Computed values

KTaO3 (Pm-3m), neutral Ta vacancy, Ta-rich by r2SCAN meta-GGA -> energy of formation 16.4 eV
F3GaRb (P4/nmm) by r2SCAN meta-GGA -> high-frequency dielectric constant ε_∞ (r2SCAN) 2.53
ZrTe2O8 (C2/c) by r2SCAN meta-GGA -> mean atomic volume 13 Å³ per atom
Mg3Mn2N10Ti5 (P2_1/m) by r2SCAN meta-GGA -> mean atomic volume 10 Å³ per atom
Cd8GeMg8Te31Zn16 (Cm) by HSEsol -> calculated bandgap energy 1.5 eV
Fe2TiAl (Fm-3m), compare: mixture by PBEsol against the same mixture relaxed again -> PBEsol energy relative to the mixture of competing phases -128 meV atom⁻¹
O4PbZr (I4_1/a) by r2SCAN meta-GGA -> calculated density 8.24 g/cm^3, E_hull (compound itself excluded from the hull) 47 meV atom⁻¹, crystal binding energy relative to isolated atoms 5.62 eV/atom
LuAP (AlLuO3) by HSE06 hybrid DFT -> calculated direct gap E_g^dir 7.72 eV, calculated SOC-corrected band gap 7.69 eV
NbSb (P6_3/mmc) by r2SCAN meta-GGA -> E_f -0.2 eV/atom
CsKO3Sn2 (R-3m) by r²SCAN+rVV10 -> mean atomic volume 23 Å³ per atom
Na2SiO3 (P63mc) by HSE06 hybrid DFT -> calculated direct gap E_g^dir 4.96 eV
O8S3 (P1) by HSEsol -> calculated bandgap energy 4.7 eV